First-principles data

Calculations on Cr₂IrB₂ (No. 71) with r2SCAN yield a formation energy of -0.27 eV per atom.

With r2SCAN, we obtain for Sc₃Ru₂Si₄ (No. 12) a formation energy of -0.87 eV per atom.

With r2SCAN, we obtain for MgZr6Bi (Amm2) a formation energy of -0.07 eV per atom.

With r2SCAN, we obtain for LaAgZnIn (F-43m) a formation energy of -0.41 eV per atom.